Simulation summary

Compound & Symmetry & Theory & Volume-specific absorption cross-section σ$_{abs}$/V of a small sphere in H₂O (400–700 nm) [μm²/μm³] & Volume-specific absorption cross-section σ$_{abs}$/V of a small sphere in H₂O (700–1350 nm) [μm²/μm³] \\
\hline
VMnB$_4$ & #119 & r²SCAN & 15 & 4.4 \\
LaPt$_4$In & #216 & r²SCAN & 12 & 4.4 \\
ZrIn$_2$ & #141 & r²SCAN & 12 & 4.8 \\
Nb2WCr & P4/mmm & r²SCAN & 10 & 4.5 \\
Ba2Ca3Al5Sn & P-6m2 & r²SCAN & 18 & 5.0 \\
Hf2OsH2 & I4/mmm & r²SCAN & 8.5 & 5.1 \\
Hf2TiAuN & P4/mmm & r²SCAN & 14 & 4.2 \\
Mg$_2$Ir & #140 & r²SCAN & 22 & 10 \\
Ba$_2$ZnIn$_2$ & #12 & r²SCAN & 18 & 7.2 \\
Pr$_2$Ni$_{12}$P$_7$ & #174 & r²SCAN & 18 & 6.3 \\
FeCoPt & #194 & r²SCAN & 10 & 3.4 \\
Ba$_3$Ag$_9$Al$_2$ & #71 & r²SCAN & 32 & 5.6 \\
Hf$_2$Be$_{17}$ & #194 & r²SCAN & 14 & 5.5 \\
IrAg$_2$Zn$_5$ & #139 & r²SCAN & 21 & 3.9 \\
Sr$_2$RhAu$_3$Ge$_4$ & #115 & r²SCAN & 26 & 5.0 \\
UNi2P2 & I4/mmm & r²SCAN & 17 & 4.6 \\